Simulation summary

reaction MoBr4* + SiI3* → MoBr3* + SiBrI3* on the Si-terminated tetragonal MoSi2(112) surface by harmonic transition-state theory on rev-vdW-DF2 (remark: this method missed its lab check on barriers; close to its periodic image, so may depend on the cell's size; the path may rise further; only an estimate, as no saddle converged) => log10 of the forward rate constant in s⁻¹ (200 °C, per site at unit coverages) -4.3, log10 of the forward rate constant in s⁻¹ (300 °C, per site at unit coverages) -1.4, log10 of the forward rate constant in s⁻¹ (400 °C, per site at unit coverages) 0.7, log10 of the backward rate constant in s⁻¹ (300 °C, per site at unit coverages) -5.4
gas-phase ligand exchange Ni(CH2CHCH2)Cp + SiH2Cl2 → NiCpCl + SiH2ClCH2CHCH2 by PBE0-D3(BJ)//ωB97X-D3(BJ) (remark: not checked against measurements) => reaction enthalpy at 298 K 8.0 kJ/mol
hydrogenated amorphous Si network (H12Si108) in which 10% of the atoms are H, reaction Si-Si + H2 → Si-H + H-Si of one molecule with one Si-Si bond, lowest value found among bonds of this type by r²SCAN+rVV10 (remark: this method missed its lab check on reaction energies; a learned potential made the glass; some cells of the glass have a lower form) => reaction energy (from the free gas and the empty glass, negative if favourable) -1.30 eV
clean AlN(000-1) 2x2, Al adatom model, reaction NH3(g) → NH2* + H* (dissociative adsorption; NH2 goes to the Al adatom and H to the N rest atom) at an adatom and the nearest rest atom (bare Al and bare N), 1.00 nm² surface cell by r²SCAN+rVV10 (remark: this method missed its lab check on barriers) => activation barrier (from the adsorbed state) 0.40 eV, transition-state energy (relative to the separated reactants) -1.50 eV, reverse barrier 1.67 eV
gaseous RhCp(CNMe), name: (cyclopentadienyl)(methyl isocyanide)rhodium by r²SCAN-D4//ωB97X-D3(BJ) (remark: not checked against measurements; a ground state's spin is unsure) => vertical ionization energy 6.16 eV, adiabatic ionization energy 5.94 eV, vertical electron affinity 0.55 eV, adiabatic electron affinity 1.31 eV
gaseous InH3(OH2), name: aquatrihydridoindium by binary-encounter-Bethe (BEB) theory on Hartree-Fock orbitals with an ωB97M-V threshold (remark: not checked against measurements) => electron-impact ionization rate coefficient (Maxwellian electrons, kT = 2 eV) 3.2e-16 m³/s, electron-impact ionization rate coefficient (Maxwellian electrons, kT = 3 eV) 2.3e-15 m³/s, electron-impact ionization rate coefficient (Maxwellian electrons, kT = 5 eV) 1.3e-14 m³/s, electron-impact ionization rate coefficient (Maxwellian electrons, kT = 10 eV) 6e-14 m³/s
bare α-quartz SiO2(0001), closed by siloxane bridges, etch step (*O)4Si + HF(g) + NH3(g) → (*O)3SiF + *OH + NH3(g) (HF breaking the Si-O back bond, with NH3 as the proton's relay), 1.44 nm² surface cell by RPBE//r²SCAN+rVV10 (remark: r2SCAN+rVV10 missed its lab check on barriers; the products lie above the transition state; the saddle covers only part of the step) => activation barrier (from the adsorbed state) 0.36 eV, transition-state energy (relative to the separated reactants) -0.06 eV
SnS + S⁻ channel of DEA to gaseous SnS2 by ωB97M-V//ωB97X-D3(BJ) (remark: not checked against measurements) => thermochemical threshold energy at 0 K 0.22 eV
CNC(CH2)NC on O-precovered Rh(111) (9.9 O/nm²), surface cell area 1.01 nm² by RPBE//rev-vdW-DF2 (remark: the same calculation in rev-vdW-DF2 missed its lab check on clean surfaces; the layer rearranges into a higher form than its reference, and a lower one may exist; the search may have missed a lower arrangement of the layer) => formation energy (against CH4(g), NH3(g) and H2(g)) 9.33 eV, change in adsorption energy from the clean surface (positive if weaker) 1.79 eV
2H-MoS2 in P63/mmc, Br on S's site by DFT-HSE06 (remark: this method missed its lab check) => transition level above valence band (+1/0) 0.87 eV, transition level below conduction band (+1/0) 0.57 eV
baddeleyite-type HfO2, In_Hf-V_O complex, charge -2, spin 1/2, on the O site with 3 Hf at a mean 2.08 Å, about C1 symmetry, nucleus: In with 3 O at 2.17 to 2.36 Å, part of the defect, 3.06 Å from the atom with the most spin by r²SCAN on HSE06 geometries => net spin on the atom (in its Voronoi cell) 0.047 electrons
a-TiO2 (4.1 OH/nm²), reaction MoOCl4 → MoOCl3* + Cl*, 1.46 nm² supercell, gas pressure 10 Pa by transition-state theory on optB88-vdW//r²SCAN+rVV10 (remark: r2SCAN+rVV10 missed its lab check on sticking probabilities; a lower path may exist; one patch of a glass that a learned potential made) => log10 of the rate constant of the reaction from the adsorbed state in s⁻¹ (250 °C) 7.0
beta-Si3N4 in P63/m, C on Si's site next to interstitial H, charge -3, atom: Si with 4 N at 1.73 to 2.08 Å and 1 C at 2.00 Å, 2.0 Å from the defect by PBEsol ΔSCF on r²SCAN geometries (remark: such values missed their lab check; the frozen core may make Si's shifts 10 to 20% too large) => core-level Si 2p binding-energy shift (relative to the perfect crystal) -2.24 eV
an extra Mo atom in amorphous W39Si23N38, relaxed from the largest voids, mean over sites by RPBE on r²SCAN geometries (remark: the same calculation in r2SCAN missed its lab check; a learned potential made the glass; the glass settled further at some sites; single hops understate the barrier to diffusion) => barrier of the easiest single hop 1.99 eV, solution energy at the easiest hop's saddle (against bulk Mo) 2.20 eV
Si-O bond-breaking step in the wet etch of Si(OH)3-OSn(OH)3 (cluster model of Sn silicate) by aqueous F⁻, 3 additional explicit H₂O, etchant at 1 mol L⁻¹, alternative pathway (associative) rather than the lowest found by r²SCAN-D4/SMD//B3LYP-D4 (remark: this method missed its lab check; the metal has fewer neighbors than in many solids, so may react far more easily than its film; the metal may hold too few waters; forms with a further bridge, which can be much lower, were left out) => Gibbs energy barrier at 25 °C (largest rise from the reactants or any minimum reached first) 72.6 kJ/mol
AlClF2* on Al/Co-terminated CoAl(110) by detailed balance with unit sticking on optB88-vdW//rev-vdW-DF2 (remark: the same calculation in rev-vdW-DF2 missed its lab check on binding energies) => log10 of the desorption rate constant in s⁻¹ (200 °C) -3.7, log10 of the desorption rate constant in s⁻¹ (300 °C) -0.1, log10 of the desorption rate constant in s⁻¹ (400 °C) 2.4
Si(111) whose top-layer Si atoms each carry one Cl, etch step (*Si)3SiCl + H2O(g) + H2O(g) → (*Si)3Si(OH) + HCl(g) + H2O(g) (H2O replacing Cl, with a second H2O as the proton's relay), 1.15 nm² surface cell by r²SCAN+rVV10 (remark: not checked against measurements) => co-adsorption energy of both molecules before reaction (negative if bound) -0.49 eV, reaction energy (from the separated reactants to the separated products) 0.10 eV, reaction energy (from the separated reactants to the adsorbed products, before desorption) -0.58 eV, desorption energy of both gaseous products 0.67 eV
glassy InGaZnO4, O vacancy (charge +1; the missing O was bonded to 2 In and 1 Ga; nearest metals In at 2.1 Å, In at 2.2 Å, Ga at 3.0 Å, In at 3.2 Å and Ga at 3.5 Å) by HSE06 on r²SCAN geometries (remark: not checked against measurements; a learned potential made the glass; it may ionize in a larger cell; this form is never the stable one in HSE06) => standard deviation of the whole ESR pattern from In, Ga and H hyperfine splittings 509.7 mT, standard deviation of the whole ESR pattern from In, Ga and H hyperfine splittings (without the nucleus that adds most) 54.9 mT, participation ratio of the spin (as a share of a cell of about 170 atoms) 0.034
AlCl2(NH3) + Cl⁻ channel of DEA to gaseous AlCl3(NH3) by CCSD(T)//ωB97X-D3(BJ) (remark: not checked against measurements) => thermochemical threshold energy at 0 K 1.84 eV
HCl adsorbed on Co(0001) by rev-vdW-DF2 (remark: this method missed its lab check) => adsorption energy (negative if bound) -0.23 eV
gas-phase reaction Si(OCH3)3(CH2CH2CH3) + HOSiH2OSiH2OH → Si(OCH3)2(CH2CH2CH3)(OSiH2OSiH2OH) + CH3OH, second reactant: a molecular model of a pair of neighbouring silanols; surface modeled: silica by ωB97M-V//ωB97X-D3(BJ) => Eckart tunneling factor at the highest transition state (100 °C) 1.4, Eckart tunneling factor at the highest transition state (200 °C) 1.2, Eckart tunneling factor at the highest transition state (300 °C) 1.2, Eckart tunneling factor at the highest transition state (400 °C) 1.1
Ru(C6H6)_ads on ruthenium (0001) by RPBE//rev-vdW-DF2 (remark: the same calculation in rev-vdW-DF2 missed its lab check) => formation energy (against Ru(s), CH4(g) and H2(g)) 7.25 eV
He + Rb system (two neutral atoms in free space), ΔE = E_pair − ΣE_atom, lowest electronic state identified by scalar-relativistic PBE0 (remark: not checked against measurements) => interaction energy (2.2 Å apart) 0.461 eV, interaction energy (2.4 Å apart) 0.268 eV, interaction energy (2.6 Å apart) 0.172 eV, interaction energy (2.8 Å apart) 0.120 eV, interaction energy (3 Å apart) 0.088 eV, interaction energy (3.25 Å apart) 0.062 eV
Y + Rh system (two neutral atoms in free space), energies in the center-of-mass system, classical scattering by the repulsive branch of the lowest state identified by scalar-relativistic CCSD(T) (remark: not checked against measurements; less sure, as one determinant describes the pair poorly) => momentum-transfer cross section (at 100 eV) 4.46 Å², momentum-transfer cross section (at 300 eV) 3.00 Å², momentum-transfer cross section (at 1000 eV) 1.74 Å², momentum-transfer cross section (at 3000 eV) 0.916 Å²